With PET-OMat-S (machine-learned potential), we obtain for InSc₂Y₃N₆ [Cm, no. 8] (remark: without LO-TO splitting) a highest-frequency Γ mode without LO–TO splitting of 590 cm-1.
With PET-OMAD-S (machine-learned potential), we obtain for GaMg₆Sb [Pmm2, no. 25] (remark: without LO-TO splitting) a highest-frequency Γ mode without LO–TO splitting of 244 cm-1.
Calculations on GaAlNP [P3m1] (-2% uniaxial strain along [11-20]) with GGA-PBEsol (remark: without LO-TO splitting) yield a highest-frequency Γ mode without LO–TO splitting of 664 cm-1.
With GGA-PBE, we obtain for Pb2ZnCl6 [I4/mmm] (remark: without LO-TO splitting) a highest-frequency Γ mode without LO–TO splitting of 267 cm-1.